At the r²SCAN level, AmFr2F8 [I4/mmm] shows a conduction-band density-of-states effective mass of 6.6 mₑ, an effective density of states in the conduction band at 300 K of 4.2e+20 cm⁻³, a separation between the lowest conduction band and the next one of the same spin of 0.00 eV, a spin splitting between the conduction band edges of 1.46 eV, an effective mass of holes of 14 mₑ and a valence-band density-of-states effective mass of 7.8 mₑ.
At the r2SCAN+U level, FeMn2F6 [P4_2/mnm] shows a conduction-band density-of-states effective mass of 0.53 mₑ, an effective density of states in the conduction band at 300 K of 9.5e+18 cm⁻³, a separation between the lowest conduction band and the next one of the same spin of 0.64 eV, an effective mass of holes of 19 mₑ, a valence-band density-of-states effective mass of 17 mₑ and a 300 K effective density of valence-band states NV of 1.8e+21 cm⁻³.
At the r²SCAN level, PdTlK2F6 [C2/m] shows a conduction-band density-of-states effective mass of 4.8 mₑ, an effective density of states in the conduction band at 300 K of 2.6e+20 cm⁻³, a separation between the lowest conduction band and the next one of the same spin of 0.47 eV, an effective mass of holes of 1.9 mₑ, a valence-band density-of-states effective mass of 1.8 mₑ and a 300 K effective density of valence-band states NV of 6.2e+19 cm⁻³.
According to r2SCAN+U, VCs3OF5 [I4mm] has a conduction-band density-of-states effective mass of 5.1 mₑ, an effective density of states in the conduction band at 300 K of 2.9e+20 cm⁻³, a separation between the lowest conduction band and the next one of the same spin of 0.00 eV, a spin splitting between the conduction band edges of 0.75 eV, a valence-band density-of-states effective mass of 20 mₑ and a 300 K effective density of valence-band states NV of 2.2e+21 cm⁻³.
At the r²SCAN level, BeBaAsH [P4/nmm] shows a conduction-band density-of-states effective mass of 0.46 mₑ, an effective density of states in the conduction band at 300 K of 7.8e+18 cm⁻³, a CB1–CB2 separation of 0.16 eV, an effective mass of holes of 0.84 mₑ, a valence-band density-of-states effective mass of 2.8 mₑ and a 300 K effective density of valence-band states NV of 1.2e+20 cm⁻³.
According to r²SCAN, CsYB4H16 [I4_1/a] has a conduction-band density-of-states effective mass of 4.6 mₑ, an effective density of states in the conduction band at 300 K of 2.5e+20 cm⁻³, a CB1–CB2 separation of 0.00 eV, an effective mass of holes of 11 mₑ, a valence-band density-of-states effective mass of 13 mₑ and a 300 K effective density of valence-band states NV of 1.2e+21 cm⁻³.
According to r²SCAN, hauerite (manganese disulphide) has a conduction-band density-of-states effective mass of 8.1 mₑ, an effective density of states in the conduction band at 300 K of 5.7e+20 cm⁻³, a separation between the lowest conduction band and the next one of the same spin of 0.00 eV, an effective mass of holes of 0.98 mₑ, a valence-band density-of-states effective mass of 1.1 mₑ and a 300 K effective density of valence-band states NV of 2.9e+19 cm⁻³.
According to r2SCAN+rVV10, CsSb2S4 [P-1] has a conduction-band density-of-states effective mass of 0.96 mₑ, an effective density of states in the conduction band at 300 K of 2.4e+19 cm⁻³, a CB1–CB2 separation of 0.38 eV, an effective mass of holes of 1.3 mₑ, a valence-band density-of-states effective mass of 1.5 mₑ and a 300 K effective density of valence-band states NV of 4.7e+19 cm⁻³.
According to r²SCAN, potassium europium double molybdate [P-1] has a conduction-band density-of-states effective mass of 15 mₑ, an effective density of states in the conduction band at 300 K of 1.4e+21 cm⁻³, a separation between the lowest conduction band and the next one of the same spin of 0.00 eV, a spin splitting between the conduction band edges of 3.36 eV, an effective mass of holes of 9.4 mₑ and a valence-band density-of-states effective mass of 6.4 mₑ.
At the r2SCAN+rVV10 level, actinium(III) chloride [P6_3/m] shows a conduction-band density-of-states effective mass of 0.85 mₑ, an effective density of states in the conduction band at 300 K of 2e+19 cm⁻³, a CB1–CB2 separation of 0.58 eV, an effective mass of holes of 2.7 mₑ, a valence-band density-of-states effective mass of 6.5 mₑ and a 300 K effective density of valence-band states NV of 4.2e+20 cm⁻³.
According to r²SCAN, BiScO4 [Cmmm] has a conduction-band density-of-states effective mass of 0.27 mₑ, an effective density of states in the conduction band at 300 K of 3.5e+18 cm⁻³, a CB1–CB2 separation of 4.40 eV, an effective mass of holes of 1.8 mₑ, a valence-band density-of-states effective mass of 1.7 mₑ and a 300 K effective density of valence-band states NV of 5.8e+19 cm⁻³.
According to r²SCAN, sulvanite-type copper tantalum sulfide has a conduction-band density-of-states effective mass of 2.9 mₑ, an effective density of states in the conduction band at 300 K of 1.3e+20 cm⁻³, a CB1–CB2 separation of 0.46 eV, an effective mass of holes of 0.99 mₑ, a valence-band density-of-states effective mass of 2.3 mₑ and a 300 K effective density of valence-band states NV of 8.7e+19 cm⁻³.
According to r2SCAN+rVV10, C20H15N3O2 [P-1] has a conduction-band density-of-states effective mass of 10 mₑ, an effective density of states in the conduction band at 300 K of 8.1e+20 cm⁻³, a CB1–CB2 separation of 0.07 eV, an effective mass of holes of 3.5 mₑ, a valence-band density-of-states effective mass of 3.4 mₑ and a 300 K effective density of valence-band states NV of 1.6e+20 cm⁻³.
At the r2SCAN+rVV10 level, NpGaCsBr6 [P312] shows a conduction-band density-of-states effective mass of 9.3 mₑ, an effective density of states in the conduction band at 300 K of 7.2e+20 cm⁻³, a separation between the lowest conduction band and the next one of the same spin of 0.00 eV, a spin splitting between the conduction band edges of 0.65 eV, an effective mass of holes of 6.3 mₑ and a valence-band density-of-states effective mass of 3.4 mₑ.
At the r²SCAN level, Sc5Gd3O12 [Ia-3d] shows a conduction-band density-of-states effective mass of 1.1 mₑ, an effective density of states in the conduction band at 300 K of 2.8e+19 cm⁻³, a separation between the lowest conduction band and the next one of the same spin of 0.30 eV, an effective mass of holes of 15 mₑ, a valence-band density-of-states effective mass of 13 mₑ and a 300 K effective density of valence-band states NV of 1.2e+21 cm⁻³.
According to r²SCAN, SnCuSm3S7 [P6_3] has a conduction-band density-of-states effective mass of 1.9 mₑ, an effective density of states in the conduction band at 300 K of 6.4e+19 cm⁻³, a CB1–CB2 separation of 0.24 eV, an effective mass of holes of 1.3 mₑ, a valence-band density-of-states effective mass of 2.0 mₑ and a 300 K effective density of valence-band states NV of 7e+19 cm⁻³.
According to r2SCAN+U+rVV10, VSr2Cl6 [P2_1/c] has a conduction-band density-of-states effective mass of 8.8 mₑ, an effective density of states in the conduction band at 300 K of 6.6e+20 cm⁻³, a separation between the lowest conduction band and the next one of the same spin of 0.00 eV, a spin splitting between the conduction band edges of 0.30 eV, an effective mass of holes of 10 mₑ and a valence-band density-of-states effective mass of 5.2 mₑ.
At the r2SCAN+U level, K2Mn(SeO4)2·2H2O [P-1] shows a conduction-band density-of-states effective mass of 0.57 mₑ, an effective density of states in the conduction band at 300 K of 1.1e+19 cm⁻³, a separation between the lowest conduction band and the next one of the same spin of 1.12 eV, an effective mass of holes of 43 mₑ, a valence-band density-of-states effective mass of 18 mₑ and a 300 K effective density of valence-band states NV of 1.9e+21 cm⁻³.
According to r2SCAN+U, Fe2LiP3O10 [P2_1/m] has a conduction-band density-of-states effective mass of 13 mₑ, an effective density of states in the conduction band at 300 K of 1.1e+21 cm⁻³, a separation between the lowest conduction band and the next one of the same spin of 0.06 eV, a valence-band density-of-states effective mass of 18 mₑ, a 300 K effective density of valence-band states NV of 2e+21 cm⁻³ and a spacing between the uppermost valence band and the next one of like spin of 0.14 eV.
According to r2SCAN+U, NbZrFeCaO7 [C2/c] has a conduction-band density-of-states effective mass of 12 mₑ, an effective density of states in the conduction band at 300 K of 1e+21 cm⁻³, a separation between the lowest conduction band and the next one of the same spin of 0.00 eV, an effective mass of holes of 5.5 mₑ, a valence-band density-of-states effective mass of 6.6 mₑ and a 300 K effective density of valence-band states NV of 4.2e+20 cm⁻³.
At the r2SCAN+U level, KVOF3 [C2/m] shows a conduction-band density-of-states effective mass of 20 mₑ, an effective density of states in the conduction band at 300 K of 2.2e+21 cm⁻³, a separation between the lowest conduction band and the next one of the same spin of 0.00 eV, a valence-band density-of-states effective mass of 34 mₑ, a 300 K effective density of valence-band states NV of 5.1e+21 cm⁻³ and a spacing between the uppermost valence band and the next one of like spin of 0.01 eV.
At the r2SCAN+U level, Pd3FeO6 [Cmmm] shows a conduction-band density-of-states effective mass of 0.90 mₑ, an effective density of states in the conduction band at 300 K of 2.1e+19 cm⁻³, a separation between the lowest conduction band and the next one of the same spin of 0.14 eV, an effective mass of holes of 2.7 mₑ, a valence-band density-of-states effective mass of 4.3 mₑ and a 300 K effective density of valence-band states NV of 2.2e+20 cm⁻³.
At the r²SCAN level, CrLaSe3 [Pnma] shows a conduction-band density-of-states effective mass of 0.70 mₑ, an effective density of states in the conduction band at 300 K of 1.5e+19 cm⁻³, a separation between the lowest conduction band and the next one of the same spin of 0.27 eV, an effective mass of holes of 0.46 mₑ, a valence-band density-of-states effective mass of 0.55 mₑ and a 300 K effective density of valence-band states NV of 1e+19 cm⁻³.
According to r2SCAN+rVV10, ordered Cs1.5K0.5PoO3 [P-3m1] has a conduction-band density-of-states effective mass of 2.2 mₑ, an effective density of states in the conduction band at 300 K of 8e+19 cm⁻³, a CB1–CB2 separation of 0.63 eV, an effective mass of holes of 6.8 mₑ, a valence-band density-of-states effective mass of 9.5 mₑ and a 300 K effective density of valence-band states NV of 7.4e+20 cm⁻³.